Simulation summary

According to DFT-LDA, polar orthorhombic (Pca21) HfO2 with Y on 6.25% of the cation sites and compensating vacancies on 1.56% of the O sites ((111) film at +3% biaxial strain, one quasi-random Hf30Y2O63 cell, uniform polarization reversal through the tetragonal structure) (remark: not checked against measurements; the tetragonal structure is no minimum here, so the path may pass by others) has a ferroelectric switching barrier of 32.8 meV per formula unit, an energy offset of the reversed-polarization state from the starting state, without dopant migration of 11.7 meV per formula unit and a spontaneous polarisation along c, taken as half the switched charge of 43.0 μC cm⁻².
At the r2SCAN+rVV10 level, the etch step (*As)2(*Br)2InBr → the surface without it + InBr3(g) (InBr3 leaving; once the site has reacted with 3 Br2) on bare In0.5Ga0.5As(110) surface (1.46 nm² supercell) (remark: the alloy is an ordered stand-in; the saddle covers only part of the step) shows an In-As distance at the transition state, a bond that the reaction breaks, shorter of two of 2.62 Å, an In–As distance at the saddle point, longer of two bonds broken by the reaction of 3.31 Å, a r(Br-In) at the TS, bond broken of 2.81 Å, a r(Br-As) at the TS, bond broken of 2.74 Å and a lower bound on ν‡, the imaginary frequency at the saddle point of 59 cm-1.
According to HSE06 ΔSCF on r2SCAN+rVV10 geometries, a Ta atom (in C8H20N2OTa; bonded to 2 N and O, and to O of the surface) of the adsorbed product of the step O-Ta(NtBu)(NEt2)2* + H2O → O-Ta(NtBu)(NEt2)(OH)* + HNEt2 (earlier: Ta(NtBu)(NEt2)3 binds at O-H and loses NEt2 as HNEt2) on amorphous Ta2O5 with 4.7 OH groups/nm² (adsorbate coverage of 0.79 per nm²) (remark: not checked against measurements; one small patch, and a learned potential made the glass; the surface is metastable, as it has a lower form; the product may have lower forms; less sure for a transition metal in a compound) has a core-level Ta 4f7/2 binding-energy shift (relative to Ta bonded to 4 N in gaseous Ta(NtBu)(NEt2)3) of 0.74 eV.
According to r²SCAN, Be on In's site next to O on P's site in zinc-blende InP [F-43m] (charge 0, C3v symmetry, local vibrational mode: the 3rd highest of 8) (remark: less sure, as it changed much with one k-point; may lie within the host's longitudinal optical band) has an ω_harm of 348 cm-1.
According to HSE06 ΔSCF, an O atom (bonded to 1 Si at 1.68 Å and 2 In at 2.11 to 2.29 Å; 2.8 Å from the defect's centre; 0.3 Å into the amorphous SiO2 from the interface) at an O vacancy with added Cl (charge +1; 1.5 Å into the amorphous InGaZnO4 from the interface) in a stack of SiO2 on InGaZnO4 (both amorphous) (remark: atoms' shifts narrowly missed their lab check; one small model of the interface; includes this model's interface dipole) has an EB − ⟨EB⟩ for O 1s (average taken inside the amorphous InGaZnO4 without the defect) of 1.99 eV.
At the r²SCAN level, a Zn atom (bonded to 5 O; 3.63 Å from the defect) at an O vacancy holding one H (charge -1; as H on metal; the missing O was bonded to 1 In and 3 Zn; nearest metals Zn at 2.0 Å, Zn at 2.2 Å, In at 2.2 Å, Zn at 2.4 Å and Zn at 3.2 Å) in amorphous 2:1:3 indium-gallium-zinc oxide (remark: such values missed their lab check; a learned potential made the glass; it may ionize in a larger cell; metals trap two of the electrons, and in HSE06 such forms are almost never as stable as charge +1) shows a nuclear quadrupole coupling constant C_Q of ⁶⁷Zn of -33.1 MHz and an EFG asymmetry parameter η of 0.54.
According to HSE06 on r2SCAN geometries, a Ga atom (bonded to 5 O; 2.72 Å from the defect) at interstitial H (charge +1; as a hydroxyl; nearest metals Ga at 2.4 Å, Ga at 2.4 Å, Ga at 2.7 Å, In at 3.1 Å and Ga at 3.1 Å) in amorphous 1:4:1 indium-gallium-zinc oxide (remark: such values missed their lab check; a learned potential made the glass) has a C_Q(⁷¹Ga) of -9.6 MHz.
At the HSE level, a Mg–Y defect pair (Mg_Zr–Y_Zr) in baddeleyite (zirconium(IV) oxide) (charge 0, spin 1/2, about C1 symmetry, nucleus: O with 1 O at 1.32 Å, 1 Zr at 2.28 Å and 1 Y at 2.40 Å, 1.32 Å from the atom with the most spin) shows an a_iso(¹⁷O) of -41.4 MHz, an electron–nuclear dipolar coupling constant T for ¹⁷O (A∥ = A_iso + 2T) of -75.0 MHz, a Voronoi atomic spin population ρ of 0.416 electrons, a PAW-sphere s spin population of the atom of 0.008 electrons and a spin-up minus spin-down p occupation in the atom's PAW sphere of 0.350 electrons.
According to r2SCAN on an unrelaxed geometry taken from a crystal, gaseous Ti(C12H21Si)2 (C12H21Si has SMILES Cc1c(C)c([Si](C)(C)C)[c-](C)c1C) (from the crystal with space group Cmce, 2 formula units per primitive cell) has a relative energy of the S = 0 state with respect to the S = 1 state of 69 kJ mol⁻¹.
At the ωB97M-V//ωB97X-D3(BJ) level, the gas-phase conversion of In(NH2)F2 to In(NH2)2F via protonolysis by NH3 with release of HF shows a ΔrH(298 K) of 41.7 kJ mol⁻¹, a molar Gibbs energy change on reaction at 100 °C and a pressure of 1 bar of 43.9 kJ mol⁻¹, a molar Gibbs energy change on reaction at 200 °C and a pressure of 1 bar of 44.1 kJ mol⁻¹, a molar Gibbs energy change on reaction at 300 °C and a pressure of 1 bar of 44.1 kJ mol⁻¹ and a molar Gibbs energy change on reaction at 400 °C and a pressure of 1 bar of 43.8 kJ mol⁻¹.
At the PBEsol with spin-orbit coupling level, a CuInP2S6-type monolayer of AgScP2S6 (relaxed from polar initial geometry, dipole pointing upward) (remark: not checked against measurements; it has no polar well) shows a theoretical electronic band gap of 1.87 eV.
At the r²SCAN level, a Ga atom (bonded to 6 O; 3.94 Å from the defect) at an O vacancy (charge +2; the missing O was bonded to 3 Ga; nearest metals Ga at 1.9 Å, Ga at 2.6 Å, Ga at 2.8 Å, Ga at 3.0 Å and Ga at 3.0 Å) in a-GaZnO (Ga:Zn = 5:1) (remark: not checked against measurements; a learned potential made the glass; includes a lasting rearrangement of the glass; without the cell's charged background, about 0.2 eV higher per unit of positive charge; with the core hole its sign may differ) shows a Ga 1s BE shift (initial state only) vs. mean Ga BE of the defect-free film of -0.16 eV and a ΔEB(Ga 1s, initial state) with respect to the same site in the defect-free cell of 0.06 eV.
At the binary-encounter-Bethe (BEB) theory on Hartree-Fock orbitals with an ωB97M-V threshold level, gaseous In(Me-amd) (name: (N,N'-dimethylacetamidinato)indium) (remark: not checked against measurements) shows an electron collisional ionisation rate coefficient in a Maxwellian plasma with kT_e = 2 eV of 1.4e-15 m³/s and an electron collisional ionisation rate coefficient in a Maxwellian plasma with kT_e = 3 eV of 7.3e-15 m³/s.
According to r2SCAN+rVV10, a Co atom (bonded to 5 C and Co) of intact adsorbed dicobalt hexacarbonyl tert-butylacetylene on (111) surface of iridium with 25% of its fcc hollows occupied by oxygen in a 2×2 superstructure (adsorbate coverage of 0.98 per nm²) (remark: at best metastable, as a reacted form is lower) has a vertical distance above the highest heavy atom of the adsorbate-free surface of 1.5 Å.
According to rev-vdW-DF2, the reaction 7 CoSi(s) + Co(iPr-amd)2(g) → 4 Co2Si(s) + Si3N4(s) + 15/2 C(s) + 17/2 CH4(g) (iPr-amd: N,N'-diisopropylacetamidinate) (remark: this method missed its lab check, putting depositions too far uphill) has an electronic energy change of the reaction, ΔE of -9.92 eV, a reaction Gibbs energy at 200 °C with all gaseous species at partial pressures of 1 bar of -15.03 eV, a reaction Gibbs energy at 300 °C with all gaseous species at partial pressures of 1 bar of -15.94 eV and a reaction Gibbs energy at 400 °C with all gaseous species at partial pressures of 1 bar of -16.82 eV.
At the HSE level, an O vacancy near the interface of HfO2/SiO2 on Si(110) (1.2 Å into the amorphous SiO2 from interface 1, the upper (110) face of Si against SiO2, at a site bonded to 2 Si, Fermi level at the VBM of Si, against O2 molecules) (remark: one site in one model; not checked against measurements) shows a defect formation energy in charge state +2 of 5.91 eV and a defect formation energy in charge state -1 of 6.66 eV.
At the RPBE ΔSCF on r2SCAN+rVV10 geometries level, a Cl atom (in ClH2Si; bonded to Si) of the adsorbed product of the step SiH2Cl2 → SiH2Cl* + Cl* on pristine copper (110) substrate (adsorbate coverage of 0.93 per nm²) (remark: not checked against measurements; the product may have lower forms) shows a BE(Cl 2p3/2) + Φ(adsorbate-free surface) − BE(Cl 2p3/2, Cl bonded to Si in SiH2Cl2 gas) of -3.13 eV.
At the DD-r2SCAN level, a W–H defect pair (W_Hf–H_i) in ordered Hf0.5Zr0.5O2 [Pc] (net spin moment: 0 μB for charge +3, 1 μB for charge +2) (remark: the pair isn't bound at some charges; such values missed their lab check) shows a structural relaxation energy of the q = +3 state from the atomic positions of the q = +2 state of 1.02 eV, a SHR in charge state +3, from the geometry of charge state +2 of 22, an effective phonon energy ħΩ in charge state +3, along the +3/+2 configuration coordinate of 40 meV, a structural relaxation energy of the q = +2 state from the atomic positions of the q = +3 state of 1.03 eV, a SHR in charge state +2, from the geometry of charge state +3 of 23 and an effective phonon energy ħΩ in charge state +2, along the +3/+2 configuration coordinate of 39 meV.
At the level of a mean-field microkinetic model on r2SCAN+rVV10//rev-vdW-DF2 (worse than guessing on published processes), thermal-mode ALD Ru on Ru(0001) (precursor: Ru3(CO)12, co-reactant: CH3OH) (doses: 10 Pa for 2 s then 100 Pa for 10 s, with 5 s purges) (remark: this model missed its lab check; the model has no sink for the precursor's carbon, so any that stays limits growth; unlimited, CVD-like growth from an endless supply of gas, with solid C favoured) shows a net areal density of Ru atoms added per cycle at 300 °C of 15000 atoms/nm².
At the rev-vdW-DF2 level, an ordered monolayer of the amine C4H11N (R-NH2 → RNH2*, R = butyl) on pristine (110) facet of Ta (areal density 4.35 nm⁻², 1-molecule supercell) (remark: this kind of calculation missed its lab check; such tilts were far too large) shows a polar angle of the tail axis measured from the substrate normal of 37 deg.
At the PBEsol on HSE06 geometries level, interstitial Ru in wurtzite gallium mononitride (charge +1, spin 1/2, about Cs symmetry, nucleus: N with 4 Ga at 1.90 to 2.07 Å and 1 Ru at 2.33 Å, 2.33 Å from the atom with the most spin) (remark: this charge is never the stable one) shows an a_iso(¹⁴N) of 50.4 MHz, a nitrogen-14 anisotropic hyperfine parameter (A∥ − a)/2 of 3.64 MHz, a CQ(¹⁴N) of 0.82 MHz and a Voronoi atomic spin population ρ of 0.089 electrons.
According to r2SCAN+rVV10, the etch step (*N)2SiF2 + HCl(g) → (*N)SiClF2 + *NH (HCl breaking the Si-N back bond; once the site has reacted with 1 HF; the site also has a dative bond to *NH2) on β-Si3N4(0001) with F and NH coverages of 6.0 and 6.0 nm⁻² (cell area 1.50 nm²) (remark: other bonds change too) has a ZPE correction to the reaction energy (separated reactants → product) of 0.11 eV.
According to r²SCAN, one additional S atom incorporated in an amorphous Ta36Si14N50 matrix (one model cell, saddle point controlling the easiest unbounded migration path, neighbouring Si (2.03 Å) and Ta (2.34, 2.61, 2.63 Å), no ZPE) (remark: not checked against measurements; a cell of the glass isn't fully settled; the settled glass's own saddles weren't calculated, which makes the barrier unsure; a most stable site has a host atom moved to another place, and a lower one may have been missed; for H in metallic glasses such barriers are mostly above the measured ones; a learned potential made the glass) has a diffusion energy barrier of 3.72 eV.
According to HSE06 on r2SCAN geometries, an In atom (bonded to 5 O; 2.72 Å from the defect) at interstitial H (charge -1; as a hydroxyl; nearest metals In at 2.6 Å, In at 2.7 Å, In at 2.7 Å, In at 2.8 Å and In at 2.9 Å) in In2O3 with an amorphous structure (remark: such values missed their lab check, which had only other elements; a learned potential made the glass; it may ionize in a larger cell; metals trap two of the electrons, and in HSE06 such forms are almost never as stable as charge +1; includes a lasting rearrangement of the glass) has a C_Q (e²qQ/h) of ¹¹⁵In of -205 MHz.